Calculated properties

With PBEsol, we obtain for CoFe₂ (C2/m) a lattice parameter a of 3.956 Å, a unit-cell parameter b of 3.956 Å, a cell length c of 4.671 Å, a density of 8.554 g cm⁻³, a ⟨dNN⟩ of 2.424 Å and an average distance d_avg from Co to the 8 nearest atoms of 2.424 Å. With r²SCAN+D3(BJ), we obtain for Bi₂Cl₂STe (P3m1) (-1% axial strain in the [0001] direction) a calculated energy band gap of 1.26 eV. With rSCAN, we obtain for AuMgZn₂ (I4/mmm) (constrained to the MgPdZn₂ lattice) a density of states N(E) averaged over approximately EF ± 0.2 eV of 0.296 states/eV per atom and a ⟨vF⟩ of 9.868 10⁵ m/s. Calculations on V3RuN (Pm-3m) with PBEsol yield a cell volume per atom of 11.6 Å3/atom. With r²SCAN, we obtain for ordered InAs₀.₇₅Sb₀.₂₅ (R3m) ((0001) biaxial strain, ε = -1.5%) a frequency of the lowest Γ-point optical mode (negative values denote imaginary frequencies) of 30.83 cm-1. Calculations on wurtzite silicon carbide (sheared by +3% between the [11̄00] and [112̄0] axes) with r²SCAN+D4 yield a frequency of the lowest Γ-point optical mode (negative values denote imaginary frequencies) of 268.3 cm-1, a one-third of the trace of the high-frequency dielectric tensor of 6.579 and an isotropically averaged refractive index n(λ → ∞) of 2.565. Experimentally, unstrained SiC (2H, P63mc) has an electronic permittivity of 6.51 (in the basal plane) and a refractive index of 2.6686 (at 500 nm). With r²SCAN+rVV10, we obtain for Br₄VZn (C2/m) (constrained to the VCdBr₄ lattice) a calculated energy band gap of 1.56 eV. Calculations on epsilon-Ag3Sn (Pmmn) (+2% biaxial strain in the (001) plane, other dimensions held) with MACE-MPA-0 (machine-learned potential) yield a frequency of the lowest Γ-point optical mode (negative values denote imaginary frequencies) of 47.28 cm-1.